Simulation summary

crystal & theory & average Ba vibrational frequency ω$_{av}$ [cm^-1] & average Al vibrational frequency ω$_{av}$ [cm^-1] & average F vibrational frequency ω$_{av}$ [cm^-1] \\
\hline
alpha-barium aluminum pentafluoride & r²SCAN & 101 & 461 & 312 \\